Ag1 Ni1 Y1 (space group Cmcm) (on the lattice of YPtAg) was studied in r2SCAN meta-GGA, where its average nearest-neighbor distance ⟨dNN⟩ equals 2.837 Å and its average distance from the Ni site to its 9 nearest neighbors equals 2.900 Å. B1 Cl1 N2 Sr2 (space group R3̄m) (on the lattice of Sr2BN2Br) was studied in r2SCAN meta-GGA, where its average nearest-neighbor distance ⟨dNN⟩ equals 2.061 Å and its average distance from the Cl site to its 6 nearest neighbors equals 3.254 Å.